Within r²SCAN, tetragonal Ba3O(CO4) (I4/mcm, no. 140) is found to have a Ba 5p orbital occupancy per atom of 5.9, a barycentre of the filled part of the Ba 5p band referenced to the valence band edge E_v of -11.16 eV, a C 2p orbital occupancy per atom of 1.2, a barycentre of the filled part of the C 2p band referenced to the valence band edge E_v of -5.77 eV, an O 2p orbital occupancy per atom of 5.1 and a barycentre of the filled part of the O 2p band referenced to the valence band edge E_v of -2.08 eV. orthorhombic NbZn16 (Cmcm, no. 63) was studied in r²SCAN, where its B_0 equals 102 GPa. Y6PtSe3S2 (C2/m) was studied in r²SCAN, where its ρλ along the worst axis equals 48.5 ×10⁻¹⁶ Ω m². rhombohedral Ti2AlC (R3m, no. 160) was studied in r²SCAN, where its Ti 3d orbital occupancy per atom equals 2.8, its E_F-referenced center of mass of the occupied Ti 3d partial DOS equals -2.22 eV, its Al 3p orbital occupancy per atom equals 2.3, its E_F-referenced center of mass of the occupied Al 3p partial DOS equals -2.60 eV, its C 2p orbital occupancy per atom equals 3.3 and its E_F-referenced center of mass of the occupied C 2p partial DOS equals -3.48 eV.